{"formula": "WC-type niobium nitride (11-20) surface", "case": "film thickness 8.8 Å", "xc": "PW91", "vacuum work function [eV]": 3.67, "measured": "NbN (phase not stated): work function 3.92 eV"}
{"formula": "Na3Cl2Br", "sg": "I4/mmm, #139", "xc": "PET-OMat-S (machine-learned potential)", "formation energy from the elements [eV per atom]": -1.86}
{"formula": "AlB2-type vanadium diboride", "sg": "P6/mmm, #191", "xc": "PBE", "electronic DOS in a window of about ±0.4 eV centered on the Fermi energy [states/eV per atom]": 0.414}
{"formula": "Cs2NiF6", "sg": "Fm-3m", "case": "(110) surface, 9.4 Å film", "xc": "PBEsol", "γ_surf [J/m²]": 0.17}
{"formula": "CoPtGeSi", "sg": "Pmn21, #31", "xc": "PET-OMat-S (machine-learned potential)", "cell volume per atom [Å³ per atom]": 14.4}
{"formula": "ordered Sc0.5Al0.5N", "sg": "R-3m, #166", "xc": "MACE-MPA-0+D3(BJ) (machine-learned potential)", "formation energy from the elements [eV per atom]": -1.71}
{"formula": "LiAuO (lithium gold oxide)", "sg": "I4/mmm, #139", "case": "(100)-oriented surface, film thickness 9.2 Å", "xc": "rev-vdW-DF2", "calculated band-gap energy [eV]": 0.00}
{"formula": "La2NiS4 (lanthanum nickel sulfide)", "sg": "I4/mmm, #139", "case": "(100)-oriented surface, film thickness 11.7 Å", "xc": "MACE-MPA-0 (machine-learned potential)", "γ_surf [J/m²]": 0.38}